DFT results

At the HSE06 level, In4SbAs3 (P-43m) (remark: doubtful: it includes the strain energy of another functional's geometry) shows an InAs–InSb mixing energy (F-43m endmembers as reference) of 19.82 meV atom⁻¹.